Computed values

compound; system; theory; remark; electron affinity χ [eV]
ordered GaSe0.5S0.5; sheet, two monolayers stacked with a 180° twist, sulfur above selenium; LDA; doubtful; 3.9